Computed values

compound  symmetry  system  functional  remark  result
orthorhombic Ni5Al3  Cmmm  nitrogen at an interstitial site complexed with a nickel vacancy, vacant Ni 2a site, cell with a shorter than b  r2SCAN  -  relaxation volume V_rel calculated with a supercell of 192 lattice sites 5.0 Å^3; shortest defect–Al distance 1.87 Å; offset of the N atom from the centre of the vacant lattice site 1.69 Å; Bader charge on the N point-defect atom -2.09 e
hydroxylated wurtzite ZnO(10-10) with 3.0 terminal OH, 3.0 bridging OH and 3.0 H2O per nm²  -  C atom (in C9H24HfN3; bonded to 3 H and N; 1.7 Å above the adsorbate-free surface's top heavy atom; one of 2 alike) of the adsorbed product of the step O-H* + Hf(NEtMe)4 → O-Hf(NEtMe)3* + HNEtMe, areal coverage of 0.75 per square nanometer  r2SCAN+rVV10  the product may have lower forms  shortest C–H bond 1.09 Å; largest bonded C–H distance 1.10 Å; C–N bond length 1.45 Å
alpha-alumina  -  nitrogen dopant on an oxygen site complexed with a zirconium dopant on an aluminum site, energetically preferred configuration in each charge state  HSE06  not checked against measurements  ΔEf (q = 0) at a hydrostatic volume change ΔV/V0 = -1.5% 298 meV; ΔEf (q = 0) at a hydrostatic volume change ΔV/V0 = +1.5% -289 meV; ΔE_form (-2% biaxial strain, (001) plane, q = 0) 709 meV; ΔE_form (+2% biaxial strain, (001) plane, q = 0) -658 meV; strain-induced shift in formation energy for the lowest-energy defect orientation, uniaxial stress along [100], -1% strain, q = 0 114 meV; strain-induced shift in formation energy for the lowest-energy defect orientation, uniaxial stress along [100], +1% strain, q = 0 -124 meV
amorphous SiO2 with 1.4 free OH groups per nm²  -  one impact of a neutral 5 eV Cl atom, incident along the normal, aimed at a point 0.1 Å from the highest Si atom, on a line that passes 1.28 Å from O at the top and 1.96 Å from H 0.1 Å above the top, slab at 0 K  r2SCAN molecular dynamics  not checked against measurements; the total energy wasn't well conserved; one trajectory, not a mean; a learned potential made the glass  exit energy of the reflected Cl 0.13 eV; energy ratio E1/E0 of the scattered Cl projectile 2.7 %